Calculated properties

LAK ΔSCF on r²SCAN geometries predicts that a Zn atom (neighbours O at 1.89, 1.90, 1.95 and 2.27 Å; nearest metal Zn at 2.97 Å; 2.9 Å from the defect) at interstitial H (charge +1; as a hydroxyl; nearest metals Ga at 2.4 Å, Zn at 2.5 Å, Zn at 2.6 Å, In at 2.9 Å and Zn at 2.9 Å) in amorphous InGaZnO4 (cooled at 270 K/ps) (remark: not checked against measurements; a learned potential made the glass; includes a lasting rearrangement of the glass; without the cell's charged background, about 0.2 eV higher per unit of positive charge) has a core-level Zn 2p binding-energy shift (relative to its element's mean in the defect-free film) of 0.20 eV.